TaSbF10 (P-1), p-type carriers
functional: r2SCAN+SOC
remark: The holes are so heavy that they may hop rather than move in bands, which the calculation assumes
Seebeck coefficient at 900 K and a carrier concentration of 1e+18 cm⁻³: 917 uV/K
Seebeck coefficient at 900 K and a carrier concentration of 1e+19 cm⁻³: 718 uV/K
Seebeck coefficient at 900 K and a carrier concentration of 1e+20 cm⁻³: 520 uV/K
Seebeck coefficient at 900 K and a carrier concentration of 1e+21 cm⁻³: 323 uV/K